AgZn2GaS4 (Pmn21) | SevenNet-l3i5 (machine-learned potential) | E_f -0.65 eV/atom
Mn2Pt3Ni3 (P4mm) | vdW-DF-C09 (remark: doubtful: it includes the strain energy of another functional's geometry) | E_f -0.18 eV/atom